First-principles data

InGa3P3As (space group R3m), neutral As-on-In antisite, 32-atom cell, from the pure elements | PBEsol | defect formation energy: 1.24 eV
CuGeP$_{2}$(110) slab (space group No. 122), slab thickness = 5.6 Å | optB88-vdW (remark: doubtful: it includes the strain energy of another functional's geometry) | surface energy: 1.09 J/m²